Simulation summary

- Pu2ZnGa3 (space group R-3m, No. 166): r2SCAN meta-GGA electronic DOS in a window of about ±0.4 eV centered on the Fermi energy 1.082 states/eV per atom, spin polarization ratio near the Fermi energy 64.63 %, largest single-site spin moment (m_max) 5.112 μB, ΔE_mix vs. Fd-3m PuZn2 and Fd-3m PuGa2 -22.29 meV/atom
- Ca2Ir2In (space group P4/mbm, No. 127), (100) surface plane, 6.9 Å film: DFT (PBEsol) E_vac − EF 3.1 eV
- La6SnP2Se3 (space group P-1, No. 2), neutral vacant P site, 36-atom cell: HSE06 hybrid DFT electronic DOS in a window of about ±0.4 eV centered on the Fermi energy 0.332 states/eV per atom
- AuCuSeS3 (space group P2_1/m, No. 11): HSE06 hybrid DFT calculated electronic band gap 1.2 eV